DFT results

| Compound | Space group | System | Functional | Remark | Result |
|---|---|---|---|---|---|
| monoclinic CoIr2PdSi2Ge2 | Pm | (1,1) superlattice | r²SCAN | - | density 10.81 g/cm³; mean distance to the nearest neighbour 2.359 Å; lattice constant a 5.468 Å; lattice constant b 3.395 Å; lattice constant c 6.217 Å; β of the conventional cell 90.14 ° |
| monoclinic Ba3SrCa4Sn2Si2 | Pm | (1,1) superlattice | r²SCAN | - | density 3.780 g/cm³; mean distance to the nearest neighbour 3.252 Å; lattice constant a 8.614 Å; lattice constant b 5.149 Å; lattice constant c 9.444 Å; β of the conventional cell 90.23 ° |
| trigonal Ag4Au2InSn | P3m1 | (2,2) superlattice | r²SCAN | - | density 11.45 g/cm³; mean distance from Sn to its 12 nearest neighbours 3.082 Å |
| orthorhombic Hf2V4AsP | Amm2 | (1,1) superlattice | r²SCAN | - | density 9.032 g/cm³; mean distance to the nearest neighbour 2.480 Å; lattice constant a 7.545 Å; lattice constant b 3.379 Å; lattice constant c 9.614 Å; mean distance from P to its 9 nearest neighbours 2.499 Å |
| Li2RuIrNi2Ga2 | P-4m2 | 1 + 1 superlattice | r²SCAN | - | density 9.667 g/cm³; mean distance to the nearest neighbour 2.496 Å; lattice constant a 4.094 Å; lattice constant c 5.781 Å; mean distance from Ir to its 8 nearest neighbours 2.505 Å; mean distance from Ru to its 8 nearest neighbours 2.507 Å |
| YPtGe2 | Cmcm | - | r²SCAN | - | density 9.114 g/cm³; mean distance to the nearest neighbour 2.627 Å; lattice constant a 4.086 Å; lattice constant b 17.57 Å; lattice constant c 4.357 Å; mean distance from Ge to its 3 nearest neighbours 2.490 Å |
| hexagonal SrMgPH | P-6m2 | - | HSE | doubtful: the cell's symmetry or starting geometry may have kept it from a lower structure | density 3.244 g/cm³; mean distance to the nearest neighbour 2.384 Å; lattice constant a 4.332 Å; lattice constant c 4.532 Å; mean distance from Sr to its 3 nearest neighbours 2.501 Å |
| tetragonal FePtNiCu | I-4m2 | - | r²SCAN | - | density 12.42 g/cm³; mean distance to the nearest neighbour 2.580 Å; lattice constant a 3.753 Å; lattice constant c 7.083 Å; mean distance from Ni to its 12 nearest neighbours 2.605 Å |
| B2 MoW | - | (1,1) superlattice | r²SCAN | - | density 14.74 g/cm³; mean distance to the nearest neighbour 2.736 Å; lattice constant a 3.159 Å; mean distance from W to its 8 nearest neighbours 2.736 Å; mean distance from Mo to its 8 nearest neighbours 2.736 Å |
| monoclinic IrRhSi2 | P21/m | (1,1) superlattice | r²SCAN | - | density 10.48 g/cm³; mean distance to the nearest neighbour 2.409 Å; lattice constant a 5.558 Å; lattice constant b 3.157 Å; lattice constant c 6.341 Å; β of the conventional cell 90.19 ° |
| rhombohedral K2TaNbO6 | R3m | (1,1) superlattice | HSE | - | density 5.807 g/cm³; mean distance to the nearest neighbour 2.076 Å; lattice constant a 5.653 Å; lattice constant c 13.89 Å; mean distance from Nb to its 6 nearest neighbours 2.003 Å; mean distance from Ta to its 6 nearest neighbours 2.006 Å |
| orthorhombic CaMgSn2O6 | Amm2 | (1,1) superlattice | HSE | - | density 5.729 g/cm³; mean distance to the nearest neighbour 2.085 Å; lattice constant a 7.457 Å; lattice constant b 3.072 Å; lattice constant c 10.07 Å; mean distance from Ca to its 8 nearest neighbours 2.458 Å |